First-principles data

clean (110) surface of tungsten, bis(ethylbenzene)molybdenum adsorbed on a full inhibitor layer of trimethoxy(propyl)silane (bound by Si(nPr)(OMe)3 → SiC5H13O2* + CH2O* + ½ H2; 2.0 per nm²), less one molecule per cell,, lateral cell area: 1.48 nm² / r²SCAN+rVV10 (remark: the reference layer relaxed to a lower form) / shortest C–W distance between the molecule and the surface (C in the molecule, W in the surface) 2.19 angstrom / shortest Mo–W distance between the molecule and the surface (Mo in the molecule, W in the surface) 2.79 angstrom / height of the precursor Mo atom above the topmost heavy atom of the undisturbed layer -2.7 angstrom / Bader charge of the adsorbate -1.57 e
missing oxygen atom in amorphous In-Ga-Zn oxide with In, Ga and Zn in the atomic ratio 1:3:2, 168-atom supercell, sample 5 / HSE06 (relaxed in HSE06) (remark: a learned potential made the glass; not checked against measurements) / percolation threshold energy for long-range hopping above the most stable site, charge state +2 1.62 eV
gaseous SnCl4(NHMe2), name: tetrachloro(dimethylamine)tin / B2GP-PLYP-D3(BJ)//ωB97X-D3(BJ) (remark: not checked against measurements) / VIE 10.71 eV / adiabatic IP (cation fragments into a weakly bound complex) 8.65 eV / EA_vert 0.88 eV / AEA 2.09 eV / vertical electron detachment energy of the anion 3.11 eV
(2×1)-reconstructed Ge(100) surface with each dimer atom capped by a single H, band of the antisymmetric deformation of CH3 bonded to N (mixed with the antisymmetric deformation of CH3 bonded to C; scissor of CH2 bonded to C and N; the higher in wavenumber of 2 such; 4 modes per cell) at the reacting site after the step Ge-H* + Hf(NEtMe)4 → Ge-Hf(NEtMe)3* + HNEtMe, lateral cell size 1.3 nm² / r²SCAN+rVV10 (remark: the product may have lower forms) / intensity-weighted band center in the harmonic approximation 1503 cm⁻¹ / harmonic wavenumber after deuteration (H → D) 1077 cm⁻¹